Computed values

Calculations on the Ru-Rh-Ni-Cu compound RuRhNiCu (Cmm2) with RPA@r2SCAN (remark: doubtful: it includes the strain energy of another functional's geometry) yield an energy of formation of 0.27 eV per atom.
With r2SCAN+rVV10, we obtain for SSeSnZn (P6$_{3}$mc) (-1% biaxial strain in the (0001) plane) a hole mass (harmonic mean over directions) of 0.595 m_e, an energy relative to the unstrained cell of 1.588 meV/atom and a mean in-plane stress, positive in tension of -0.923 GPa.
With LDA, we obtain for MgHg$_{3}$S$_{4}$ (magnesium mercury sulfide) (R3m) (+3% biaxial strain in the (11-20) plane) an energy relative to the unstrained cell of 10.41 meV/atom and a mean in-plane stress, positive in tension of 2.355 GPa.
Calculations on InGeP (P63mc) (-1.5% biaxial strain in the (11-20) plane) with PBEsol yield a density of states within about 0.2 eV of the Fermi level of 0.412 states/eV per atom and a mean in-plane stress, positive in tension of -0.774 GPa.
Calculations on Re$_{3}$Se$_{2}$Te$_{4}$ (P$\bar{6}$m2) with r2SCAN yield a density of states within about 0.2 eV of the Fermi level of 0.494 states/eV per atom, a spin polarisation near the Fermi level of 71.30 % and a largest spin moment on one atom of 0.904 μB.
With PET-OMat-S (machine-learned potential), we obtain for VPt$_{4}$Si$_{5}$ (vanadium platinum silicide) (P3m1) a volume of 16.4 Å³ per atom.
Calculations on the Nb-Ta-Mo compound Nb$_{2}$TaMo (Fm$\bar{3}$m) with SevenNet-l3i5 (machine-learned potential) (remark: without LO-TO splitting) yield a top optical phonon of 181 cm⁻¹.
Calculations on MgCdZnHgTe4 (Pmm2) with TASK yield a calculated band gap of 1.70 eV.
Calculations on HfTaCoSi$_{2}$ (hafnium tantalum cobalt silicide) (I$\bar{4}$m2) with HSE06 yield a net moment of 0.50 μB per atom.
Calculations on B2 CoFe (+1.5% biaxial strain in the (110) plane) with r2SCAN yield a net moment of 2.42 μB per atom. When unstrained CoFe (Pm-3m) is measured, the saturation moment per atom is 2.4 μB (nearly complete atomic order).
With TASK, we obtain for C$_{4}$H$_{12}$I$_{4}$N$_{2}$ (P$\bar{1}$) (at 3 GPa) a hole mass (harmonic mean over directions) of 1.213 m_e.
With SevenNet-l3i5 (machine-learned potential), we obtain for ScCu$_{7}$O$_{12}$ (scandium copper oxide) (Im$\bar{3}$) (+3% biaxial strain in the (110) plane, other dimensions held) an energy relative to the unstrained cell of 19.61 meV/atom and a mean in-plane stress, positive in tension of 10.06 GPa.
With rev-vdW-DF2, we obtain for Sr$_{2}$SnI$_{6}$ (strontium tin iodide) (R$\bar{3}$m) a hole mass (harmonic mean over directions) of 2.221 m_e.
Calculations on Co$_{6}$Mg$_{3}$Al$_{2}$Si (cobalt magnesium aluminum silicide) (Immm) (at 4.5 GPa) with HSEsol yield a calculated band gap of 0.00 eV.
Calculations on Ag$_{2}$TiS$_{3}$ (silver titanium sulfide) (Cmc2$_{1}$) with MS-B86bl yield a calculated smallest direct gap of 0.928 eV.
With LDA, we obtain for Pt$_{3}$Se$_{6}$Te$_{2}$V (P3m1) a net moment of 0.13 μB per atom.